Crystal & Space group & System & Functional & Remark & Result \\
\hline
OsAl & Pm-3m & C trapped at a vacancy of Os, C next to 2 Al and 3 Os, including the vacancy's formation, C taken from diamond, removed Os referred to the pure element & r2SCAN & not checked against measurements & solution energy (without zero-point energy) 2.84 eV \\
underdense amorphous InGaZnO$_4$ of density 5.24 g/cm³ & - & O atom (bonded to 2 In, 1 Ga and 1 Zn at 1.93 to 2.33 Å), defect-free, melt-quenched sample 7 & r2SCAN & such values missed their lab check; a learned potential made the glass; the sign means little, as η is near 1 & quadrupole coupling C_Q of ¹⁷O -2.40 MHz; field-gradient asymmetry η 0.90 \\
amorphous indium gallium zinc oxide with an atomic ratio of In:Ga:Zn = 1:3:2 & - & O atom (neighbours Ga at 1.79 Å (which has 4 O), Zn at 1.93 Å (5 O), Zn at 1.94 Å (4 O)), quenched sample no. 2, free of defects, convolved with a 1 eV broadening function, energies calibrated on the observed peak of ZnO & LAK with a full core hole on r2SCAN geometries & such values missed their lab check; a learned potential made the glass & onset of the O K-edge absorption (where the cross-section reaches 0.25 Mb) 532.00 eV; centroid of the O K-edge absorption (over 528 to 548 eV) 538.55 eV; peak energy of the O K-edge absorption (1st of 4 peaks) 535.1 eV; peak energy of the O K-edge absorption (2nd of 4 peaks) 536.4 eV; peak energy of the O K-edge absorption (3rd of 4 peaks) 538.1 eV; peak energy of the O K-edge absorption (4th of 4 peaks) 541.0 eV \\
Si dangling bond (back-bonded to two Ge and one Si) near the HfO$_2$/SiO$_2$/Si$_{0.75}$Ge$_{0.25}$(001) interface with Si$_{0.75}$Ge$_{0.25}$ strained to Si & - & 0.6 Å into the Si0.75Ge0.25 from interface 4, the lower (001) face of Si0.75Ge0.25 against SiO2, total charge +1, reaction: Si-H + H in a bond of the channel → bare Si + H2 & HSE06 & one path at one site in one model; an end point may not be fully relaxed; the path dips below its end; this method missed its lab check & energy of the final state relative to the neutral dangling bond alone, H2 in the gas and a hole at the valence edge of Si0.75Ge0.25 0.54 eV \\
gas-phase Si(SiCl$_3$)Cl$_2$ fragmenting into Si(SiCl$_3$)Cl and atomic chlorine & - & - & PBE0-D3(BJ)//ωB97X-D3(BJ) & not checked against measurements & bond dissociation energy at 0 K 3.61 eV \\
Al single atom + V_S(top) + V_S(bottom), nearest pair, in free-standing 1T-SnS$_2$ monolayer & - & in the ground-state configuration & r2SCAN+rVV10 & the spin state depends on the k-mesh & Hirshfeld moment of Al 0.01 μB; net spin moment 1 μB \\
SiO2 on Si(110) & - & Si atom (bonded to 4 Si at 2.35 to 2.44 Å; 1.4 Å from the defect's centre; 0.8 Å into the Si from the interface) at an O vacancy (charge 0; 0.2 Å into the amorphous SiO2 from the interface) in a stack & r2SCAN ΔSCF on HSE06 geometries & atoms' shifts narrowly missed their lab check; one small model of the interface; the frozen core made Si's shifts 12% too large in test molecules & core-level Si 2p binding-energy shift (relative to the same atom without the defect) -0.77 eV \\
silicon (Si) & - & Co$_{\mathrm{i}}$–Ge$_{\mathrm{Si}}$, charge +1, spin 1, about C2v symmetry, nucleus: Si with 3 Si at 2.35 Å and 1 Ge at 2.39 Å, 4.58 Å from the atom with the most spin, mean of 2 alike & HSE06 & the isotropic part lacks core polarization & principal ²⁹Si hyperfine value (smallest in size) -2.96 MHz; principal ²⁹Si hyperfine value (middle in size) -3.10 MHz; principal ²⁹Si hyperfine value (largest in size) -4.58 MHz \\
wurtzite-type AlN with indium substituted on 33.3% of the cation sites & - & (0001) thin film under -1% biaxial strain, one quasirandom Al$_{32}$In$_{16}$N$_{48}$ supercell & PBEsol & not checked against measurements & static permittivity perpendicular to c (at fixed strain) 9.50; static permittivity along c (at fixed strain) 10.92 \\
gas-phase dissociative electron attachment e⁻ + Mo(OEt) → Mo + OEt⁻ & - & - & ωB97M-V//ωB97X-D3(BJ) & not checked against measurements & thermochemical threshold energy at 0 K 1.44 eV \\
tantalum (Ta) & Im$\bar{3}$m & Sb$_{\mathrm{Ta}}$ & PBEsol & this method missed its lab check & relaxation volume 2.8 Å³; slope of the formation energy with tensile biaxial strain in the (110) plane -35 meV/%; slope of the formation energy with tensile strain under uniaxial stress along [100] -10 meV/% \\
bare MgO(100) & - & reaction Mg* + WF6(g) → [1 W in Mg's place, with 4 F adsorbed]* + MgF2(g) at a top Mg atom (originally bonded to 5 O), 1.41 nm² cell & r2SCAN+rVV10 & not checked against measurements; the new atom lies far from the old one's site & reaction energy of the conversion -0.79 eV \\